DFT results

Compound, Symmetry, System, Theory, Remark, Result
La2Cu3Si, P63/mmc, "neutral Si vacancy, 36-atom cell, from the pure elements", r²SCAN, -, ΔEf 2.66 eV
YCoRuGe2 (yttrium cobalt ruthenium germanide), No. 119, "(100) face, 4.0 Å film", HSE06, doubtful: it includes the strain energy of another functional's geometry, E_surf 1.51 J/m^2
ZrPd2Au intermetallic, No. 139, "substitutional Ag impurity at the Pd site (Ag_{Pd}), 1 in 16", HISS, -, DOS within ~0.4 eV of EF 0.261 states/eV per atom
K5AuP2 (potassium gold phosphide), "P6_3/mmc, hexagonal", "rubidium dopant on a potassium site (next to 7 K and 4 P), 1 in 30", HSE06, -, calculated maximum gap around the Fermi energy 1.099 eV; calculated energy gap between occupied and unoccupied states 1.099 eV
AlBiO4, Cmmm, "(100) surface, 13.0 Å film", vdW-DF3-opt2, doubtful: it includes the strain energy of another functional's geometry, E_surf 1.53 J/m^2
Ni3Au3InSn5 intermetallic, No. 156, "neutral Au on the Ni site (Au_{Ni}) (site 2 of 3), 36-atom cell", mBEEF, -, DOS within ~0.4 eV of EF 0.409 states/eV per atom
Ca2Pd2Bi, C2/c, -, MACE-MPA-0 (machine-learned potential), -, frequency of the lowest Γ-point optical mode (negative values denote imaginary frequencies) 44.09 cm-1
HfZr4Ag intermetallic, No. 123, "(110) face, 8.8 Å film", r2SCAN+rVV10, -, E_surf 1.85 J/m^2
CaHgBr2 (calcium mercury bromide), No. 166, -, HSE06, -, calculated bandgap energy 3.94 eV
ordered Sn0.25Si0.25Ge0.5, No. 164, "(10-10) face, 14.3 Å film, hydrogen-capped", r2SCAN+SOC, -, valence band maximum below the vacuum level 4.37 eV
TaMoReSe6 (tantalum molybdenum rhenium selenide), No. 8, "2D sheet, 3 layers", r2SCAN+D3(BJ), -, cleavage energy Ecl 0.48 J/m^2
L12 Rh3Ti, -, "substitutional Mo impurity at the Rh site (Mo_{Rh}), 1 in 24", r2SCAN+SOC, -, energy of substitution 0.94 eV